{"formula": "non-crystalline In–Ga–Zn oxide with [In]:[Ga]:[Zn] = 2:3:1", "case": "O atom (of a hydroxyl; neighbours Zn at 2.18 Å (which has 6 O), In at 2.20 Å (3 O), In at 2.28 Å (6 O); H at 1.001 Å; 1.0 Å from the defect) at interstitial H (charge -1; as a hydroxyl; nearest metals Zn at 2.2 Å, In at 2.4 Å, In at 2.6 Å, In at 2.8 Å and Ga at 3.3 Å)", "xc": "HSE06 ΔSCF on r2SCAN geometries", "remark": "a learned potential made the glass; metals trap two of the electrons, and in HSE06 such forms are almost never as stable as charge +1; without the cell's charged background, about 0.2 eV higher per unit of positive charge", "core-electron binding energy shift ΔCEBE of O 1s from the O mean in the defect-free film [eV]": 0.81}
{"formula": "amorphous Al2O3 between Pt(111) electrodes", "case": "O atom (bonded to 3 Al at 1.81 to 1.84 Å; 4.4 Å into the amorphous Al2O3 from the electrode's outer plane) in a stack", "xc": "PBEsol ΔSCF on r2SCAN geometries", "remark": "atoms' shifts narrowly missed their lab check; one small model of the interface; the shift's zero is unsure by a few tenths of an eV", "O 1s binding energy shift relative to the average in amorphous Al₂O₃ at 3 to 5.5 Å from the metal [eV]": 0.40, "initial-state contribution to the O 1s core-level shift relative to the mean line in the amorphous Al₂O₃ at 3 to 5.5 Å from the metal [eV]": 0.41, "final-state part of the O 1s CLS (vs. a-Al₂O₃ mean, 3–5.5 Å from the metal) [eV]": -0.01}
{"formula": "non-crystalline In-Zn oxide of metal composition In:Zn = 1:1", "case": "O atom (of a hydroxyl; neighbours In at 2.13 Å (which has 6 O), In at 2.24 Å (6 O); H at 0.975 Å; 0.98 Å from the defect) at interstitial H (charge +1; as a hydroxyl; nearest metals In at 2.6 Å, In at 2.6 Å, In at 2.8 Å, Zn at 2.9 Å and Zn at 3.1 Å)", "xc": "HSE06 ΔSCF on r2SCAN geometries", "remark": "a learned potential made the glass; without the cell's charged background, about 0.2 eV higher per unit of positive charge", "core-electron binding energy shift ΔCEBE of O 1s from the O mean in the defect-free film [eV]": 1.51}
{"formula": "clean (111) surface of platinum", "case": "O atom (bonded to Mo) of intact adsorbed MoO2Cl2, adsorbed at an areal density of 0.94/nm²", "xc": "RPBE ΔSCF on r2SCAN+rVV10 geometries", "remark": "not checked against measurements; partly dissociated, with a bond stretched by over 18%", "O 1s binding energy shift relative to O bonded to Mo in gas-phase MoO₂Cl₂ (work function of the adsorbate-free surface added) [eV]": -3.14}
{"formula": "(101) surface of α-cristobalite SiO₂ with a single-silanol density of 4.9 nm⁻²", "case": "O atom (in C4H10GaO3; bonded to O and C) of the adsorbed product of the step O-GaEt2* + O3 → O-GaEt(OOOEt)* (earlier: GaEt3 binds at O-H and loses Et as C2H6), adsorbed at an areal density of 0.61/nm²", "xc": "PBEsol ΔSCF on r2SCAN+rVV10 geometries", "remark": "not checked against measurements; the product may have lower forms", "O 1s BE shift (reference: O attached to O in O₃ vapor) [eV]": -3.04}
{"formula": "amorphous In-Ga oxide (In:Ga = 1:2)", "case": "O atom (of a hydroxyl; neighbours Ga at 1.91 Å (which has 4 O), In at 2.29 Å (6 O), In at 2.33 Å (6 O); H at 0.991 Å; 0.99 Å from the defect) at interstitial H (charge +1; as a hydroxyl; nearest metals Ga at 2.4 Å, Ga at 2.5 Å, In at 2.5 Å, Ga at 2.6 Å and In at 2.8 Å)", "xc": "HSE06 ΔSCF on r2SCAN geometries", "remark": "a learned potential made the glass; without the cell's charged background, about 0.2 eV higher per unit of positive charge", "core-electron binding energy shift ΔCEBE of O 1s from the O mean in the defect-free film [eV]": 1.69}
{"formula": "clean GaAs(110) surface", "case": "O atom (bonded to C and Al, and to Ga of the surface) of intact adsorbed AlMe2(OiPr), adsorbed at an areal density of 0.74/nm²", "xc": "HSE06 ΔSCF on r2SCAN+rVV10 geometries", "remark": "not checked against measurements", "O 1s CLS vs. the central O of C–O–Al in gaseous Me2AlOiPr [eV]": -0.19}
{"formula": "non-crystalline In–Ga–Zn oxide with [In]:[Ga]:[Zn] = 3:1:1", "case": "O atom (of a hydroxyl; neighbours In at 2.18 Å (which has 6 O), In at 2.21 Å (6 O), In at 2.44 Å (6 O); H at 0.994 Å; 0.99 Å from the defect) at interstitial H (charge +1; as a hydroxyl; nearest metals Zn at 2.2 Å, In at 2.4 Å, In at 2.6 Å, Ga at 2.6 Å and In at 2.9 Å)", "xc": "r2SCAN ΔSCF", "remark": "a learned potential made the glass; without the cell's charged background, about 0.2 eV higher per unit of positive charge", "core-electron binding energy shift ΔCEBE of O 1s from the O mean in the defect-free film [eV]": 1.15}
{"formula": "amorphous In2O3", "case": "O atom (of those within 4 Å) whose 1s level changes most at an O vacancy holding one H (charge +1)", "xc": "LAK ΔSCF on r2SCAN geometries", "remark": "not checked against measurements; a learned potential made the glass; without the cell's charged background, about 0.2 eV higher per unit of positive charge; some sites include a lasting rearrangement of the glass", "O 1s ⟨ΔE_b⟩ over 21 sites (zero at the mean O binding energy of the film without defects) [eV]": 0.07, "XPS binding-energy shift of O 1s from the oxygen average in the defect-free film (lowest value among 21 sites) [eV]": -0.40, "O 1s chemical shift with respect to the average O 1s binding energy in the defect-free film, highest of 21 sites [eV]": 0.75, "mean O 1s binding energy of the 10 sites bound to 3 In minus that of all O atoms in the defect-free film [eV]": -0.07, "mean O 1s binding energy of the 11 sites bound to 4 In minus that of all O atoms in the defect-free film [eV]": 0.20}
{"formula": "clean (110) surface of copper", "case": "O atom (in ClMoO2; bonded to Mo, and to Cu of the surface) of the adsorbed product of the step MoO2Cl2 → MoO2Cl* + Cl*, adsorbed at an areal density of 0.93/nm²", "xc": "RPBE ΔSCF on r2SCAN+rVV10 geometries", "remark": "not checked against measurements; not fully relaxed in its magnetic state; the product may have lower forms", "O 1s binding energy shift relative to O bonded to Mo in gas-phase MoO₂Cl₂ (work function of the adsorbate-free surface added) [eV]": -3.73}
{"formula": "cubic yttrium(III) oxide", "sg": "Ia3̄, #206", "case": "pair made of a germanium substitutional on yttrium and a germanium substitutional on yttrium, charge +2, on the Y site with 6 O at 2.25 to 2.33 Å, atom: O with 1 Ge at 1.82 Å and 3 Y at 2.44 to 2.58 Å, 1.8 Å from the defect", "xc": "r2SCAN ΔSCF", "remark": "such values missed their lab check", "change in oxygen 1s binding energy from its perfect-crystal value [eV]": 1.49, "O 1s initial-state CLS vs. defect-free bulk [eV]": 1.49, "screening contribution to the O 1s binding-energy shift with respect to the pristine crystal [eV]": 0.00}
{"formula": "bare W(110)", "case": "O atom (bonded to S) of intact adsorbed MeSO3H, coverage 0.88 per nm²", "xc": "RPBE ΔSCF on r2SCAN+rVV10 geometries", "remark": "not checked against measurements; at best metastable, as a reacted form is lower; a charge-transfer final state, so the main line may lie higher", "core-level O 1s binding-energy shift (relative to O bonded to S in gaseous MeSO3H, after adding the adsorbate-free surface's work function) [eV]": -1.09}
{"formula": "non-crystalline In–Ga–Zn oxide with [In]:[Ga]:[Zn] = 3:2:1", "case": "O atom (neighbours Ga at 1.90 Å (which has 4 O), Ga at 1.93 Å (4 O), Ga at 2.21 Å (5 O), In at 2.22 Å (6 O)), defect-free, melt-quenched sample 4", "xc": "LAK ΔSCF on r2SCAN geometries", "remark": "not checked against measurements; a learned potential made the glass", "core-electron binding energy shift ΔCEBE of O 1s from the O mean in the defect-free film [eV]": 0.67}
{"formula": "SiO₂/Si(001) interface", "case": "O atom (bonded to 2 Si at 1.63 Å with an angle of 129°; 2.8 Å from the defect's centre; 2.1 Å into the amorphous SiO2 from the interface) at an O dangling bond (backed by one Si) with added OH (charge 0; 3.0 Å into the amorphous SiO2 from the interface) in a stack", "xc": "HSE06 ΔSCF", "remark": "atoms' shifts narrowly missed their lab check; one small model of the interface", "ΔE_B(O 1s) relative to the same atom in the defect-free system [eV]": -0.22}
{"formula": "non-crystalline In-Zn oxide of metal composition In:Zn = 1:5", "case": "O atom (of a hydroxyl; neighbours Zn at 1.98 Å (which has 3 O), Zn at 2.02 Å (4 O), Zn at 2.34 Å (6 O); H at 1.002 Å; 1.0 Å from the defect) at interstitial H (charge -1; as a hydroxyl; nearest metals Zn at 2.4 Å, Zn at 2.5 Å, Zn at 2.7 Å, Zn at 2.8 Å and Zn at 2.8 Å)", "xc": "HSE06 ΔSCF on r2SCAN geometries", "remark": "a learned potential made the glass; it may ionize in a larger cell; metals trap two of the electrons, and in HSE06 such forms are almost never as stable as charge +1; without the cell's charged background, about 0.2 eV higher per unit of positive charge", "core-electron binding energy shift ΔCEBE of O 1s from the O mean in the defect-free film [eV]": 0.36}
{"formula": "nitrided SiO₂ on the (0001) and (000-1) faces of 4H-SiC", "case": "O atom (bonded to 2 Si at 1.61 to 1.62 Å with an angle of 136°; 2.2 Å from the defect's centre; 2.2 Å into the amorphous SiO2 from the interface at the C face (000-1) of 4H-SiC) at an O vacancy (charge 0; 3.4 Å into the amorphous SiO2 from the interface at the C face (000-1) of 4H-SiC) in a stack", "xc": "PBEsol ΔSCF on HSE06 geometries", "remark": "atoms' shifts narrowly missed their lab check; one small model of the interface", "ΔE_B(O 1s) relative to the same atom in the defect-free system [eV]": 0.02, "initial-state term of ΔE_B(O 1s) relative to the same atom in the defect-free model [eV]": 0.25, "final-state term of ΔE_B(O 1s) relative to the same atom in the defect-free model [eV]": -0.23}
{"formula": "Hf₀.₅Zr₀.₅O₂/SiO₂ gate stack on Si(001)", "case": "O atom (bonded to 3 Zr at 2.06 to 2.35 Å; 2.5 Å from the defect's centre; 3.8 Å into the amorphous Hf0.5Zr0.5O2 from the SiO2/Hf0.5Zr0.5O2 interface nearest the channel's lower face) at an O vacancy (charge +2; 2.8 Å into the amorphous Hf0.5Zr0.5O2 from the SiO2/Hf0.5Zr0.5O2 interface nearest the channel's lower face) in a stack", "xc": "r2SCAN ΔSCF on HSE06 geometries", "remark": "atoms' shifts narrowly missed their lab check; one small model of the interface; atoms move off their sites; the defect has rebonded away from its first site; a final state kept from drawing electrons into an empty level; includes this model's interface dipole", "O 1s core-level shift relative to the mean binding energy inside the defect-free amorphous SiO₂ on the channel's upper face [eV]": -1.47}
{"formula": "non-crystalline In-Ga oxide of metal composition In:Ga = 2:1", "case": "O atom (neighbours Ga at 1.84 Å (which has 4 O), Ga at 1.89 Å (4 O), In at 2.18 Å (5 O); 3.05 Å from the defect) at an O vacancy holding one H (charge -1; as H on metal; the missing O was bonded to 1 In and 2 Ga; nearest metals In at 1.5 Å, Ga at 2.1 Å, Ga at 2.1 Å, In at 3.2 Å and Ga at 3.4 Å)", "xc": "LAK ΔSCF on r2SCAN geometries", "remark": "not checked against measurements; a learned potential made the glass; the structure isn't a minimum in HSE06; it may ionize in a larger cell; metals trap two of the electrons, and in HSE06 such forms are almost never as stable as charge +1; without the cell's charged background, about 0.2 eV higher per unit of positive charge", "core-electron binding energy shift ΔCEBE of O 1s from the O mean in the defect-free film [eV]": 0.54}
{"formula": "hydroxylated wz-ZnO(0001) (5.6 μ-OH nm⁻²)", "case": "O atom (in CH4GaO; bonded to H and Ga, and to Zn of the surface) of the adsorbed product of the step O-GaMe2* + H2O → O-GaMe(OH)* + CH4 (earlier: GaMe3 binds at O-H and loses Me as CH4), adsorbed at an areal density of 0.92/nm²", "xc": "HSE06 ΔSCF on r2SCAN+rVV10 geometries", "remark": "not checked against measurements; the slab has an unscreened polarization field; the product may have lower forms", "XPS chemical shift of O 1s vs. O bonded to 2 H in H₂O(g) [eV]": -4.89}
{"formula": "non-crystalline In–Ga–Zn oxide with [In]:[Ga]:[Zn] = 3:1:2", "case": "O atom (neighbours Zn at 2.02 Å (which has 5 O), In at 2.11 Å (5 O), In at 2.19 Å (5 O), In at 2.21 Å (5 O); 2.55 Å from the defect) at an O vacancy holding two H (charge 0; as two H on metals; the missing O was bonded to 4 In; nearest metals In at 2.1 Å, In at 2.2 Å, In at 2.5 Å, In at 2.5 Å and Ga at 3.6 Å)", "xc": "LAK ΔSCF on r2SCAN geometries", "remark": "not checked against measurements; a learned potential made the glass", "core-electron binding energy shift ΔCEBE of O 1s from the O mean in the defect-free film [eV]": 0.13}
{"formula": "ordered Hf₀.₅Zr₀.₅O₂", "sg": "Pc, #7", "case": "pair made of a tantalum substitutional on hafnium and a scandium substitutional on hafnium, polar orthorhombic phase, Hf and Zr in alternate (001) planes, charge 0, atom: O with 1 Ta at 2.00 Å, 2 Zr at 2.12 to 2.25 Å and 1 Sc at 2.42 Å, 2.0 Å from the defect", "xc": "HSE06 ΔSCF on r2SCAN geometries", "remark": "such values missed their lab check", "O 1s core-level shift relative to the same site in the perfect crystal [eV]": 0.14, "O 1s binding energy minus its site-averaged value in the defect-free lattice [eV]": 0.38}
{"formula": "baddeleyite-type hafnium dioxide", "case": "pair made of a titanium substitutional on hafnium and a carbon substitutional on oxygen, charge +2, on the O site with 3 Hf at 2.04 to 2.14 Å, atom: O with 1 C at 1.50 Å, 2 Hf at 2.18 to 2.19 Å and 1 Ti at 2.32 Å, 1.5 Å from the defect", "xc": "PBEsol ΔSCF on r2SCAN geometries", "remark": "such values missed their lab check", "O 1s core-level shift relative to the same site in the perfect crystal [eV]": 1.79, "O 1s binding energy minus its site-averaged value in the defect-free lattice [eV]": 1.56}
{"formula": "amorphous In-Ga-Zn oxide (In:Ga:Zn = 1:3:6)", "case": "O atom (neighbours Ga at 1.84 Å (which has 4 O), Zn at 1.87 Å (4 O), Ga at 1.93 Å (3 O); 2.63 Å from the defect) at an O vacancy holding one H (charge -1; as H on metal; the missing O was bonded to 2 Ga and 2 Zn; nearest metals Zn at 1.8 Å, Zn at 2.2 Å, Ga at 2.7 Å, Ga at 3.1 Å and Ga at 3.4 Å)", "xc": "r2SCAN ΔSCF", "remark": "not checked against measurements; a learned potential made the glass; it may ionize in a larger cell; metals trap two of the electrons, and in HSE06 such forms are almost never as stable as charge +1; without the cell's charged background, about 0.2 eV higher per unit of positive charge", "core-electron binding energy shift ΔCEBE of O 1s from the O mean in the defect-free film [eV]": -0.01}
{"formula": "hydroxylated monoclinic ZrO2(-111), with 4.5 bridging OH per nm²", "case": "O atom (in C12H10Co2O6; bonded to C, and to Zr of the surface) of reacted dicobalt hexacarbonyl tert-butylacetylene (rearranged), coverage 0.75 per nm²", "xc": "HSE06 ΔSCF on r2SCAN+rVV10 geometries", "remark": "not checked against measurements; other products may be lower", "core-level O 1s binding-energy shift (relative to O bonded to C in gaseous CCTBA) [eV]": -3.38}
{"formula": "hydroxylated hexagonal La₂O₃(0001) surface at a coverage of 10.0 OH nm⁻²", "case": "O atom (in C5H7O2; bonded to C, and to La of the surface) of reacted acetylacetone (enol) (split into C5H7O2 (on La) and H (on O)), adsorbed at an areal density of 0.83/nm²", "xc": "r2SCAN ΔSCF on r2SCAN+rVV10 geometries", "remark": "its lab check passed, but had no case like this; one of several forms of this termination; the surface is metastable, as it has a lower form; the substrate's O line converged slowly; other products may be lower; a little less sure, as it converged slowly", "O 1s CLS relative to the substrate component [eV]": 3.01, "relaxation contribution to the O 1s chemical shift with respect to the substrate peak [eV]": 1.09}
{"formula": "amorphous HfO₂ on an amorphous InGa₃Zn₂O₈ substrate", "case": "O atom (bonded to 1 H at 0.97 Å, 1 Ga at 1.91 Å and 1 Zn at 1.92 Å; bonded to the added H; 1.5 Å into the amorphous InGa3Zn2O8 from the interface) at Al on Ga's site with added H (charge +1; 1.4 Å into the amorphous InGa3Zn2O8 from the interface) in a stack", "xc": "PBEsol ΔSCF on HSE06 geometries", "remark": "atoms' shifts narrowly missed their lab check; one small model of the interface", "core-level shift (CLS) of O 1s from its mean binding energy inside the pristine (defect-free) amorphous InGa₃Zn₂O₈ [eV]": 1.04, "oxygen 1s chemical shift excluding final-state screening, referred to the average photoemission line inside the amorphous InGa₃Zn₂O₈ film without the defect [eV]": 0.29, "final-state relaxation component of the oxygen 1s photoemission shift from the average line inside the amorphous InGa₃Zn₂O₈ before the defect is introduced [eV]": 0.75}
{"formula": "amorphous In-Ga-Zn oxide (In:Ga:Zn = 5:1:3)", "case": "O atom (neighbours Zn at 1.87 Å (which has 4 O), In at 2.08 Å (5 O), In at 2.12 Å (5 O); 2.62 Å from the defect) at an O vacancy holding one H (charge -1; as H on metal; the missing O was bonded to 3 In and 1 Zn; nearest metals In at 2.0 Å, In at 2.0 Å, Zn at 2.3 Å, In at 2.5 Å and In at 3.7 Å)", "xc": "LAK ΔSCF on r2SCAN geometries", "remark": "not checked against measurements; a learned potential made the glass; it may ionize in a larger cell; metals trap two of the electrons, and in HSE06 such forms are almost never as stable as charge +1; without the cell's charged background, about 0.2 eV higher per unit of positive charge", "core-electron binding energy shift ΔCEBE of O 1s from the O mean in the defect-free film [eV]": -0.66}
{"formula": "amorphous Al₂O₃ on an amorphous InGaZn₄O₇ substrate", "case": "O atom (bonded to 1 Ga at 1.86 Å and 3 Zn at 2.00 to 2.11 Å; 3.3 Å from the defect's centre; 4.2 Å into the amorphous InGaZn4O7 from the interface) at an O vacancy (charge +2; 1.0 Å into the amorphous InGaZn4O7 from the interface) in a stack", "xc": "PBEsol ΔSCF on HSE06 geometries", "remark": "atoms' shifts narrowly missed their lab check; one small model of the interface; includes a wider rearrangement of the stack", "ΔE_B(O 1s) relative to the same atom in the defect-free system [eV]": 0.04, "initial-state term of ΔE_B(O 1s) relative to the same atom in the defect-free model [eV]": 0.10, "final-state term of ΔE_B(O 1s) relative to the same atom in the defect-free model [eV]": -0.06}
{"formula": "non-crystalline Ga-Zn oxide of metal composition Ga:Zn = 1:5", "case": "O atom (of a hydroxyl; neighbours Zn at 2.03 Å (which has 4 O), Zn at 2.07 Å (5 O), Zn at 2.24 Å (4 O); H at 0.993 Å; 0.99 Å from the defect) at interstitial H (charge -1; as a hydroxyl; nearest metals Zn at 2.2 Å, Zn at 2.3 Å, Zn at 2.3 Å, Zn at 2.4 Å and Zn at 2.5 Å)", "xc": "LAK ΔSCF on r2SCAN geometries", "remark": "a learned potential made the glass; it may ionize in a larger cell; metals trap two of the electrons, and in HSE06 such forms are almost never as stable as charge +1; without the cell's charged background, about 0.2 eV higher per unit of positive charge", "core-electron binding energy shift ΔCEBE of O 1s from the O mean in the defect-free film [eV]": 0.84}
{"formula": "amorphous Al₂O₃ film on a β-Ga₂O₃(2̄01) substrate", "case": "O atom (bonded to 3 Al at 1.74 to 1.99 Å; 2.0 Å from the defect's centre; 4.1 Å into the amorphous Al2O3 from the interface) at an O vacancy (charge +2; 2.6 Å into the amorphous Al2O3 from the interface) in a stack", "xc": "HSE06 ΔSCF", "remark": "atoms' shifts narrowly missed their lab check; one small model of the interface; the glass has partly ordered; includes a wider rearrangement of the stack", "ΔE_B(O 1s) relative to the same atom in the defect-free system [eV]": 1.52}
{"formula": "amorphous In-Ga-Zn oxide (In:Ga:Zn = 1:1:2)", "case": "O atom (of a hydroxyl; neighbours Zn at 1.97 Å (which has 4 O), Zn at 2.00 Å (4 O), Zn at 2.38 Å (4 O); H at 0.982 Å; 0.98 Å from the defect) at interstitial H (charge +1; as a hydroxyl; nearest metals Zn at 2.3 Å, Zn at 2.4 Å, Ga at 2.8 Å, Zn at 3.1 Å and Ga at 3.2 Å)", "xc": "LAK ΔSCF on r2SCAN geometries", "remark": "a learned potential made the glass; without the cell's charged background, about 0.2 eV higher per unit of positive charge", "core-electron binding energy shift ΔCEBE of O 1s from the O mean in the defect-free film [eV]": 1.17}
{"formula": "non-crystalline In–Ga–Zn oxide with [In]:[Ga]:[Zn] = 4:2:3", "case": "O atom (neighbours Ga at 1.93 Å (which has 5 O), In at 2.12 Å (6 O), In at 2.27 Å (5 O), Zn at 2.31 Å (4 O); 2.5 Å from the defect) at an O vacancy with one H 2.8 Å away (charge -1; as H on metal; the missing O was bonded to 3 In; the metals nearest to the vacant site are In at 1.9 Å, In at 2.0 Å, In at 2.5 Å, In at 3.1 Å and In at 3.2 Å)", "xc": "HSE06 ΔSCF on r2SCAN geometries", "remark": "not checked against measurements; a learned potential made the glass; metals trap two of the electrons, and in HSE06 such forms are almost never as stable as charge +1; without the cell's charged background, about 0.2 eV higher per unit of positive charge", "core-electron binding energy shift ΔCEBE of O 1s from the O mean in the defect-free film [eV]": -0.52}